DFT results

InGaZnO4 (amorphous), O atom (bonded to 1 Ga and 2 Zn; 3.41 Å from the defect) at an O vacancy (charge 0; the missing O was bonded to 3 In and 1 Zn; nearest metals Zn at 1.6 Å, In at 2.0 Å, In at 2.3 Å, In at 2.5 Å and Zn at 3.0 Å)
functional: r²SCAN
remark: such values missed their lab check; a learned potential made the glass
¹⁷O quadrupole coupling C_Q (eQV_zz/h): 3.58 MHz
quadrupolar asymmetry parameter η_Q: 0.15